hexagonal Ga₃P₂As (P6₃mc, #186) by r²SCAN => heat of formation -0.48 eV/atom
tetragonal Zn₂CdBe₂Te₅ (I4̄m2, #119) by HSE => heat of formation -0.53 eV/atom
tetragonal Pt₂ZrMgSr (I4̄m2, #119) by BLYP => heat of formation -1.04 eV/atom
monoclinic ordered Cs₀.₂₅Rb₀.₂₅K₀.₅Br (P2/m, #10) by HSE => heat of formation -1.93 eV/atom
monoclinic ordered AlSb₀.₂₅As₀.₇₅ (P2₁, #4) by DFT-LDA (remark: doubtful: it includes the strain energy of another functional's geometry) => heat of formation -0.26 eV/atom
cubic Ni₅Ta (F4̄3m, #216) by GGA-PBEsol => heat of formation -0.26 eV/atom
KBrI2 (P63/mmc) by PET-MAD-S 1.6 (machine-learned potential) => heat of formation -0.97 eV/atom
triclinic BeMgCsCl₅ (P1, #1) by GGA-PBEsol => heat of formation -1.79 eV/atom
trigonal Zn₂In₇ (P3̄1m, #162) by GGA-PBEsol => heat of formation 0.07 eV/atom
monoclinic VGe₂I₆ (C2/m, #12) by DFT-LDA => heat of formation -0.72 eV/atom
cubic BiAgBaSr (F4̄3m, #216) by PET-OMAD-S (machine-learned potential) => heat of formation -0.62 eV/atom
Ca3Sn (Pm-3m) by PBEsol+D3(BJ) => heat of formation -0.56 eV/atom
Ta6Mn4CoPd (I4/mmm) by GGA-PBEsol => heat of formation -0.18 eV/atom
monoclinic ordered VSe₀.₇₅S₁.₂₅ (Cm, #8) by HSE06+D3(BJ) => heat of formation -1.00 eV/atom
rhombohedral ordered Cd₀.₂₅Hg₀.₂₅Zn₀.₅Te (R3m, #160) by r²SCAN => heat of formation -0.45 eV/atom
tetragonal Ag₂BaF₈ (I422, #97) by DFT-LDA (remark: doubtful: it includes the strain energy of another functional's geometry) => heat of formation -1.99 eV/atom